Simulation summary

CuScS2 [#115], cell parameters taken from CuInS2; r2SCANh; onset of strong absorption (10 per μm): 2.938 eV; reflectance at 589 nm: 23.82 %; refractive index at 589 nm: 2.907; extinction coefficient at 589 nm: 0.000; refractive index at 193 nm: 2.024; extinction coefficient at 193 nm: 1.349
SrAl2O4 [#4], (010)-plane biaxial strain: -1.5%; HSE06; onset of strong absorption (10 per μm): 7.391 eV; reflectance at 589 nm: 5.711 %; refractive index at 589 nm: 1.628; extinction coefficient at 589 nm: 0.000; refractive index at 193 nm: 1.851; extinction coefficient at 193 nm: 0.011; vs measured: unstrained SrAl2O4 (P21): refractive index = 1.649 (at 589 nm, least principal value)
SnPt2S4Se2 [#156]; MS-PBEl; onset of strong absorption (10 per μm): 1.563 eV; reflectance at 589 nm: 44.60 %; refractive index at 589 nm: 4.073; extinction coefficient at 589 nm: 1.916; refractive index at 193 nm: 2.527; extinction coefficient at 193 nm: 1.945
Cu2CoI4 [#42], (001)-plane biaxial strain: +0.75%; r²SCAN; onset of strong absorption (10 per μm): 1.291 eV; reflectance at 589 nm: 15.19 %; refractive index at 589 nm: 2.094; extinction coefficient at 589 nm: 0.551; refractive index at 193 nm: 2.543; extinction coefficient at 193 nm: 1.095
In2GeF6 [C2/m]; PBEsol; onset of strong absorption (10 per μm): 2.841 eV; reflectance at 589 nm: 13.86 %; refractive index at 589 nm: 2.186; extinction coefficient at 589 nm: 0.000; refractive index at 193 nm: 1.512; extinction coefficient at 193 nm: 0.766
Rb2Ga2As2O [#12]; TASK; onset of strong absorption (10 per μm): 2.976 eV; reflectance at 589 nm: 18.65 %; refractive index at 589 nm: 2.520; extinction coefficient at 589 nm: 0.032; refractive index at 193 nm: 2.029; extinction coefficient at 193 nm: 1.704
Zr2PtS6 [#162], (0001)-plane biaxial strain: +1%; HSE06+D3; onset of strong absorption (10 per μm): 2.370 eV; reflectance at 589 nm: 30.77 %; refractive index at 589 nm: 3.491; extinction coefficient at 589 nm: 0.008; refractive index at 193 nm: 1.998; extinction coefficient at 193 nm: 1.762
Cs2MnF6 [#164]; r²SCAN; onset of strong absorption (10 per μm): 4.692 eV; reflectance at 589 nm: 6.660 %; refractive index at 589 nm: 1.696; extinction coefficient at 589 nm: 0.000; refractive index at 193 nm: 1.530; extinction coefficient at 193 nm: 1.631
Bi2VAsO8 [I-4]; HSE06; onset of strong absorption (10 per μm): 3.765 eV; reflectance at 589 nm: 16.72 %; refractive index at 589 nm: 2.383; extinction coefficient at 589 nm: 0.000; refractive index at 193 nm: 2.600; extinction coefficient at 193 nm: 1.242
Cs2MgZnAg2S4 [#21]; HSEsol; onset of strong absorption (10 per μm): 4.044 eV; reflectance at 589 nm: 14.31 %; refractive index at 589 nm: 2.217; extinction coefficient at 589 nm: 0.000; refractive index at 193 nm: 1.959; extinction coefficient at 193 nm: 1.540
Tl4CdHgSi2Se8 [#111]; MVS; onset of strong absorption (10 per μm): 2.528 eV; reflectance at 589 nm: 27.34 %; refractive index at 589 nm: 3.190; refractive index at 193 nm: 1.809; extinction coefficient at 193 nm: 1.870
TeO3 [#182]; r2SCAN50; onset of strong absorption (10 per μm): 5.444 eV; reflectance at 589 nm: 9.323 %; refractive index at 589 nm: 1.879; extinction coefficient at 589 nm: 0.000; refractive index at 193 nm: 2.070; extinction coefficient at 193 nm: 0.213
GeS [#38], cell parameters taken from SnS; r2SCAN+rVV10; onset of strong absorption (10 per μm): 1.631 eV; reflectance at 589 nm: 34.81 %; refractive index at 589 nm: 3.669; extinction coefficient at 589 nm: 0.845; refractive index at 193 nm: 1.335; extinction coefficient at 193 nm: 2.099; vs measured: unstrained GeS (Pnma): refractive index = 3.5 (single crystal, 298 K, zero-frequency limit, electronic part only)
Sr2CdPBi [#36]; LC-ωPBE; onset of strong absorption (10 per μm): 5.763 eV; reflectance at 589 nm: 17.99 %; refractive index at 589 nm: 2.473; extinction coefficient at 589 nm: 0.000; refractive index at 193 nm: 3.869; extinction coefficient at 193 nm: 0.535
HfTa2WO10 [P4], at 10 GPa; PBEsol; onset of strong absorption (10 per μm): 3.659 eV; reflectance at 589 nm: 19.00 %; refractive index at 589 nm: 2.546; extinction coefficient at 589 nm: 0.002; refractive index at 193 nm: 2.072
NaZrPO5 [C2/c], +1.2% biaxial strain in the (001) plane; r²SCAN; onset of strong absorption (10 per μm): 5.181 eV; reflectance at 589 nm: 8.302 %; refractive index at 589 nm: 1.810; extinction coefficient at 589 nm: 0.000; refractive index at 193 nm: 1.568; extinction coefficient at 193 nm: 1.024